Calculated properties

DFT-r2SCAN run on N_Si associated with H near the interface between SiO2 and Si(001), model 3, at a depth of 3.9 Å in the Si from interface 1 (remark: one site in one model; not checked against measurements) finished: binding energy (positive if bound) relative to interstitial H 8.3 Å into the Si (Fermi level at the VBM of Si) = 2.00 eV, binding energy (positive if bound) relative to interstitial H 8.3 Å into the Si (Fermi level at mid-gap of Si) = 2.38 eV, binding energy (positive if bound) relative to interstitial H 8.3 Å into the Si (Fermi level at the CBM of Si) = 2.01 eV
DFT-HSE06 run on H-decorated V_Si near the SiO2/polar-face 4H-SiC interface, 0.7 Å deep in 4H-SiC, interface 1, Si-face (0001) 4H-SiC/SiO2 (remark: one site in one model; shallow levels aren't counted; the passivant doesn't stay bonded at the defect; the defect moves or rebonds away from this site; includes a wider rearrangement of the stack; its depth differs with its charge; a broken-symmetry spin state) finished: stable charge with the Fermi level at the VBM of 4H-SiC = 3 e, stable charge with the Fermi level at the CBM of 4H-SiC = -3 e
rev-vdW-DF2 run on bare Cu(110), ordered monolayer of the thiol C18H38S (R-SH → RS* + ½ H2, R = octadecyl), 5.58 molecules per nm², 1 per cell (remark: this kind of calculation missed its lab check; without the metal adatoms that real thiolates bind; such tilts were far too large) finished: tilt of the tails from the surface normal = 22 degrees
HSE06 on r2SCAN geometries run on Ga-Zn-O in the amorphous phase (Ga:Zn at. ratio 2:1), O atom (bonded to 2 Ga and 1 Zn; 3.55 Å from the defect) at interstitial H (charge -1; as a hydroxyl; nearest metals Ga at 2.4 Å, Ga at 2.6 Å, Ga at 2.9 Å, Zn at 3.0 Å and Ga at 3.1 Å) (remark: such values missed their lab check; a learned potential made the glass; metals trap two of the electrons) finished: quadrupole coupling C_Q of ¹⁷O = 6.62 MHz
transition-state theory on RPBE//r2SCAN+rVV10 run on glassy AlF3, ligand transfer F* + AlH(CH3)2 → H* + AlF(CH3)2, which hands H to a top Al atom (originally bonded to 5 F), 1.39 nm² supercell (remark: r2SCAN+rVV10 missed its lab check on barriers; a higher saddle may lie on the way; one site of one small amorphous model; the barrier may be largely the molecule's release from another site; the products lie above the transition state) finished: log10 of the rate constant of crossing the barrier in s⁻¹ (from the adsorbed state, 150 °C) = 4.5, log10 of the rate constant of crossing the barrier in s⁻¹ (from the adsorbed state, 250 °C) = 6.1, log10 of the rate constant of crossing the barrier in s⁻¹ (from the adsorbed state, 350 °C) = 7.3
DFT-r2SCAN run on TiSi2 (Cmcm), free-standing 1.78 nm thick (001) film, 10 atomic layers finished: density of states at the Fermi level = 0.219 states/(eV atom)
LAK on r2SCAN geometries run on a-In–Ga–Zn–O with cation ratio In:Ga:Zn = 2:3:1, Ga atom (bonded to 4 O at 1.82 to 1.87 Å), undefected host, quenched structure no. 3 (remark: such values missed their lab check; a learned potential made the glass) finished: quadrupole coupling C_Q of ⁷¹Ga = -7.2 MHz
r2SCAN+rVV10 run on Ir/o-HfO2/Ir stack in short circuit ((001)-oriented Pca2_1 film, (110)-oriented metal), 8 cation planes thick, fcc Ir strained to fit the film, abrupt single-domain model, polarization counted from cubic fluorite, polarized from bottom to top, with one O moved from the film's outermost layer into the electrode at the bottom interface, one per 79 Å², neutral cell, planes counted from the interface that the polarization points away from (remark: not checked against measurements) finished: mean cation Bader charge in cation plane 7 = 2.65 e, mean cation Bader charge in cation plane 8 = 2.44 e
PBEsol with a finer k-mesh on r2SCAN+rVV10 geometries run on Ru/o-HfO2/Ru stack in short circuit ((111)-oriented Pca2_1 film, (0001)-oriented metal), 6 cation planes thick, hcp Ru strained to fit the film, abrupt single-domain model, polarization counted from cubic fluorite, with 1/2 O added and 1/2 H added for each outermost cation at its top interface, polarized away from the top interface (remark: the same calculation in HSE06 missed its lab check) finished: electron barrier (interface that the polarization points away from) = 2.20 eV, electron barrier (interface that the polarization points toward) = 2.03 eV, hole barrier (interface that the polarization points away from) = 2.15 eV, hole barrier (interface that the polarization points toward) = 2.32 eV
PBE0-D3(BJ)/SMD//B3LYP-D4 run on the aqueous cleavage of the W-O bond of WO2(OH)-OWO2OH (a cluster model of WO3) by H3PO4, 2 further explicit waters, etchant at 1 mol/L, an alternative to the lowest path found, a path on which the metal first binds the new group (remark: this method missed its lab check; rough, as a constrained structure stands in for a saddle; the metal has fewer neighbors than in many solids, so may react far more easily than its film; the metal may hold too few waters; ωB97M-V's barriers on metals are below measured ones; forms with a further bridge, which can be much lower, were left out) finished: Gibbs energy barrier at 25 °C (largest rise from the reactants or any minimum reached first) = 30.3 kJ/mol
r2SCAN+rVV10 run on GaN in the flat-layer P6_3/mmc-type hexagonal structure (planarity imposed), with Mg on 25% and Sn on 25% of cation sites, zero stress, one Ga24Mg12Sn12N48 special quasirandom structure (SQS) (remark: not checked against measurements) finished: lattice constant a = 3.476 Å, lattice constant c = 4.612 Å
HSE06-D3(BJ)//r2SCAN+rVV10 run on clean Ge(111)-2×2 adatom surface, reaction PCl3(g) → PCl2* + Cl* (dissociative adsorption; PCl2 goes to the Ge adatom and Cl to the Ge rest atom) at an adatom and the nearest rest atom (bare Ge and bare Ge), 1.66 nm² supercell (remark: not checked against measurements) finished: adsorption energy before reaction (negative if bound) = -0.79 eV, reaction energy (from the separated reactants to the product) = -1.86 eV
transition-state theory with Eckart tunneling on ωB97M-V//ωB97X-D3(BJ) run on the gas-phase ligand exchange SnCl2 + Al(C2H5)3 → Sn(C2H5)Cl + Al(C2H5)2Cl (remark: not checked against measurements; in ωB97M-V at 300 °C it's limited by collisions, so only an upper bound; overstated, as the saddle lies below the reactants) finished: log10 of the reaction probability per collision (100 °C, high-pressure limit) = 0.0, log10 of the reaction probability per collision (200 °C, high-pressure limit) = 0.0, log10 of the reaction probability per collision (300 °C, high-pressure limit) = -0.3, log10 of the reaction probability per collision (400 °C, high-pressure limit) = -1.0
DFT-r2SCAN run on cubic iridium (Fm-3m), cleavage along a (111) plane decorated with H interstitials, H coverage of the plane 31.27 atoms nm⁻² or 2 per primitive 1×1 cell, no net cell charge, cleavage through a 2.22 Å interlayer gap (remark: the guests by themselves already part the crystal) finished: rigid separation energy (at a rigid opening of 2.2 Å) = 0.144 J/m², rigid separation energy (rigidly separated, far apart) = 0.156 J/m²
B2GP-PLYP-D3(BJ)//ωB97X-D3(BJ) run on gas-phase dissociative ionization e⁻ + CrCpF → CrCp + F⁺ + 2 e⁻ (remark: not checked against measurements) finished: thermochemical threshold energy at 0 K = 22.97 eV
r2SCAN+rVV10 run on amorphous InGaZnO4 with 6.9 OH per nm², surface O atom (bonded to Ga, and to W of the adsorbate; 0.2 Å below the adsorbate-free surface's top heavy atom; one of 2 alike) beside the adsorbed product of the step O-H* + O-WF5* → (O)2WF4* + HF (earlier: WF6 binds at O-H and loses F as HF), coverage 0.86 per nm² (remark: one small patch, and a learned potential made the glass; the surface is metastable, as it has a lower form; the product may have lower forms) finished: bond length O-Ga = 1.83 Å, bond length O-W (to the adsorbate) = 1.82 Å
r2SCAN+rVV10//rev-vdW-DF2 run on SiH2I adsorbed on Ni/Si-terminated NiSi(111) precovered with 1.9 (EtCp) per nm², 1.54 nm² cell (remark: the same calculation in rev-vdW-DF2 missed its lab check on clean surfaces) finished: formation energy (against SiH4(g), HI(g) and H2(g)) = -1.99 eV
RPBE on r2SCAN geometries run on tetragonal iridium dioxide (P4_2/mnm), La_{Ir}, chemical-potential range limited by precipitation of the pure elements or by vacancies forming spontaneously, without other compounds as competing phases (remark: not checked against measurements) finished: solution energy (Ir-rich, La from bulk La) = -4.11 eV, solution energy (O-rich, La from bulk La) = -5.94 eV
harmonic transition-state theory on RPBE//rev-vdW-DF2 run on MoF5(a) → MoF4(a) + F(a) on Si-terminated t-MoSi2(112) predosed to a coverage of 19.4 Mo atoms/nm², supercell area of 1.24 nm² (remark: the surface itself rearranges; the barrier may be far too high, as the top wasn't joined to the reactant; no saddle, as the path falls straight to the products; may be too fast, as any rise to the separated fragments isn't counted; further bonds break past the saddle) finished: log10 of the reaction probability per collision from the gas (300 °C) = 0.0
r2SCAN on HSE06 geometries run on 4H-silicon carbide, Cl_{C}–N_{C} center, 4H polytype, charge +1, spin 1/2, on the hexagonal site of C and the hexagonal site of C, about C1 symmetry, nucleus: Si with 3 C at 1.83 Å, 1 Cl at 2.43 Å and 2 Si at 2.64 Å, with the most spin (remark: the isotropic part lacks core polarization) finished: isotropic ²⁹Si hyperfine coupling a = -110 MHz, axial ²⁹Si hyperfine coupling b (A∥ = a + 2b) = -43.0 MHz
HSE06 at r2SCAN's lattice run on zinc blende gallium(III) arsenide (F-43m), Be_{Ga}–Va_{Ga} center, charge -1, Cs symmetry, local vibrational mode: the 3rd highest of 3 (remark: the ground state's spin is unsure) finished: harmonic wavenumber (64-site cell, one k-point) = 446 cm-1
PBEsol on r2SCAN+rVV10 geometries run on m-ZrO2 (-111) slab in vacuum (P21/c, 6 cation layers), clean surfaces, 1 Be substituting for Zr and 1 O vacancy per 44 Å² cell, dopants in the surface cation layer (remark: the same calculation in r2SCAN+rVV10 missed its lab check) finished: segregation energy from the film's middle (negative if favorable) = -1.881 eV per Be
r2SCAN with HSE06 band edges run on ferroelectric lithium tantalate (R3c), Sr_{Li}, under the most favourable growth conditions for the dopant, Δμ_Sr = -2.71 eV and Δμ_Li = -1.27 eV relative to the elemental phases (remark: not checked against measurements) finished: formation energy with Fermi level at valence band top (charge +1) = -2.64 eV, formation energy with Fermi level in mid gap = 0.08 eV
B3LYP-D4/C-PCM with no outer waters run on [Hf(HPO4)(OH)(H2O)4]+ in water, pentagonal bipyramidal, singlet, ligand bound by 2 phosphoryl O, protonated at phosphoryl O; ligand, in any protonation state: phosphate finished: O-H bond length of the most positive H = 0.972 Å, zero-point energy = 360.8 kJ/mol, coordination number of Hf = 7
DFT-r2SCAN run on In-Zn-O in the amorphous phase (In:Zn at. ratio 1:1), In atom (bonded to 5 O; to 4 O without the defect; 3.03 Å from the defect) at an O vacancy (charge +2; the missing O was bonded to 2 In and 2 Zn; nearest metals Zn at 2.1 Å, In at 2.3 Å, Zn at 2.5 Å, In at 3.0 Å and In at 3.6 Å) (remark: such values missed their lab check, which had only other elements; a learned potential made the glass; includes a lasting rearrangement of the glass) finished: quadrupole coupling C_Q of ¹¹⁵In = -336 MHz, field-gradient asymmetry η = 0.72
LAK on r2SCAN geometries run on a-In–Ga–Zn–O with cation ratio In:Ga:Zn = 5:1:6, O atom (bonded to 3 In and 1 Zn at 2.02 to 2.32 Å), undefected host, quenched structure no. 7 (remark: such values missed their lab check; a learned potential made the glass) finished: quadrupole coupling C_Q of ¹⁷O = 2.91 MHz
DFT-r2SCAN run on hexagonal molybdenum phosphide (P-6m2), free-standing (11-20) nanofilm (thickness 1.13 nm), 7 atomic layers thick, top surface covered by an ordered chlorine overlayer at 5.6 atoms nm⁻², T = 300 K, current ∥ [0001], from atomic-sphere projections (remark: magnetic here, unlike the bulk, perhaps spuriously; functionals differ widely on its moments; the adsorbed atoms are so close that they probably repel and overlap) finished: share of the ballistic conductance (on the adsorbed Cl) = 1.1 %, share of the ballistic conductance (layer 1 from the top, Mo/P) = 17.0 %, share of the ballistic conductance (layer 2 from the top, Mo/P) = 12.3 %, share of the ballistic conductance (layer 3 from the top, Mo/P) = 12.7 %, share of the ballistic conductance (layer 4 from the top, Mo/P) = 14.5 %, share of the ballistic conductance (layer 5 from the top, Mo/P) = 10.9 %
r2SCAN ΔSCF on r2SCAN+rVV10 geometries run on bare In0.5Ga0.5As(110), F atom (in F3S, which has no bond to the surface; bonded to S; F-S 1.57 Å; one of 2 alike) of reacted SF6 (split into F3S (with no bond to the surface), F (on In), F (on As) and F (on Ga)), coverage 0.69 per nm² (remark: not checked against measurements; the alloy is an ordered stand-in; other products may be lower; less sure, as electrons probably drifted into a level that the hole pulls down; a charge-transfer final state, so the main line may lie higher) finished: core-level F 1s binding-energy shift (relative to F bonded to S in gaseous SF6) = -1.95 eV, final-state (screening) part of the F 1s shift (relative to F bonded to S in gaseous SF6) = -2.56 eV
r2SCAN+rVV10 run on silicon-rich a-SiN:H ([H] = 13 at.%, cell composition Si52N56H16), reaction Si-H + NH3 → Si-NH2 + H2 of one molecule with one Si-H bond, r(Si–H) = 1.48 Å, one bond selected for low ETS, attacked Si CN = 1 (H) + 3 (N), leaving H CN = 1 (Si) (remark: this method missed its lab check on reaction energies; the glass is a bond-switching model) finished: free energy of reaction (each gas at 1 bar, with the by-product removed to the gas, 25 °C) = -0.67 eV, free energy of reaction (each gas at 1 bar, with the by-product removed to the gas, 400 °C) = -0.55 eV, free energy of reaction (each gas at 1 bar, with the by-product removed to the gas, 900 °C) = -0.45 eV
r2SCAN ΔSCF on r2SCAN+rVV10 geometries run on adsorbate-free Pd (111) facet, surface Pd atom (bonded to 9 Pd, and to N of the adsorbate; 0.2 Å above the adsorbate-free surface's top heavy atom) beside reacted NF3 (split into F2N (on Pd) and F (on Pd)), coverage = 0.95/nm2 (remark: its lab check passed, but had no case like this; other products may be lower) finished: core-level Pd 3d5/2 binding energy (from the Fermi level, calibrated to one measured line) = 336.20 eV, core-level Pd 3d5/2 binding-energy shift (relative to the substrate's own line) = 1.11 eV, initial-state part of the Pd 3d5/2 shift (relative to the substrate's own line) = 0.74 eV, final-state (screening) part of the Pd 3d5/2 shift (relative to the substrate's own line) = 0.37 eV
ωB97X-D3(BJ) run on gas-phase insertion reaction of SiHCl with SnCl4 giving Sn(SiHCl2)Cl3 finished: Sn-Cl distance (reacting bond in the first reactant) = 2.28 Å, Sn-Cl Mayer bond order (reacting bond in the first reactant) = 1.04, Hirshfeld charge on the Sn in the first reactant = 0.56 e
DFT-r2SCAN run on Ga-Zn-O in the amorphous phase (Ga:Zn at. ratio 5:1), O atom (bonded to 2 Ga and 1 Zn; 3.39 Å from the defect) at an O vacancy holding one H (charge +1; as H on metal; the missing O was bonded to 2 Ga and 1 Zn; nearest metals Ga at 1.8 Å, Ga at 2.2 Å, Zn at 2.4 Å, Ga at 2.9 Å and Ga at 3.1 Å) (remark: not checked against measurements; a learned potential made the glass; without the cell's charged background, about 0.2 eV higher per unit of positive charge; with the core hole its sign may differ) finished: initial-state O 1s binding-energy shift (relative to its element's mean in the defect-free film) = -0.07 eV, initial-state O 1s binding-energy shift (relative to the same atom without the defect) = 0.09 eV